{"formula": "near-interface Si-O bond in monoclinic HfO₂(001) on a-SiO₂", "case": "0.6 Å into the amorphous SiO2 from interface 1, total charge 0, reaction: Si-O + HF → Si-F + H-O", "xc": "r²SCAN", "remark": "one path at one site in one model; the bonds that change differ from those named; an end point may not be fully relaxed; not checked against measurements", "energy of the initial state relative to the neutral site alone and HF in the gas [eV]": -0.43, "energy of the transition state relative to the neutral site alone and HF in the gas [eV]": 1.19}
{"formula": "V_O near the SiO₂/GaN interface on the polar faces of GaN", "case": "3.0 Å into the amorphous SiO2 from interface 1, the Ga face, (0001), of GaN against SiO2, total charge 0, reaction: among the atoms of Si-Si + HF, a step that breaks Ga-F, Si-Si and O-H and forms Ga-H, Si-F and Si-F", "xc": "RPBE", "remark": "one path at one site in one model; not checked against measurements", "energy of the initial state relative to the neutral site alone and HF in the gas [eV]": -0.22, "energy of the final state relative to the neutral site alone and HF in the gas [eV]": -1.18}
{"formula": "O vacancy near the interface of SiO₂ on Si₀.₇₅Ge₀.₂₅(001) strained to Si", "case": "2.0 Å into the amorphous SiO2 from interface 1, total charge 0, reaction: Si-Si + HF → Si-F + H-Si", "xc": "r2SCAN+rVV10", "remark": "one path at one site in one model; may include a change elsewhere in the stack; not checked against measurements", "energy of the initial state relative to the neutral site alone and HF in the gas [eV]": -0.38, "energy of the transition state relative to the neutral site alone and HF in the gas [eV]": 0.69, "energy of the final state relative to the neutral site alone and HF in the gas [eV]": -1.81}